Compound  Case  Theory  Remark  Total electron-impact ionization cross section at 12 eV [Å²]  Total electron-impact ionization cross section at 15 eV [Å²]  Total electron-impact ionization cross section at 20 eV [Å²]  Total electron-impact ionization cross section at 30 eV [Å²]  Total electron-impact ionization cross section at 50 eV [Å²]  Total electron-impact ionization cross section at 70 eV [Å²]
gaseous NbEtCl4  name: tetrachloro(ethyl)niobium  binary-encounter-Bethe (BEB) theory on G0W0 levels//ωB97X-D3(BJ)  not checked against measurements  0.403  3.39  9.44  17.3  23.3  24.4